- Ta2Co2AlSb (I-42d): SevenNet-0 (machine-learned potential) lowest optical phonon frequency at Γ (imaginary shown as negative) 65.52 1/cm
- Zn4SSeTe2 (I-42m): Stillinger-Weber (force field) lowest optical phonon frequency at Γ (imaginary shown as negative) 104.0 1/cm
- monoclinic Pb2HgS2Br2 (C2/m, no. 12): DFT (LDA) (remark: doubtful: it relaxed to a cell whose proportions differ from the given one's by over 8%) lowest optical phonon frequency at Γ (imaginary shown as negative) 31.88 1/cm
- tetragonal RuRh2In3 (P4/mmm, no. 123): MACE-MPA-0 (machine-learned potential) lowest optical phonon frequency at Γ (imaginary shown as negative) 81.37 1/cm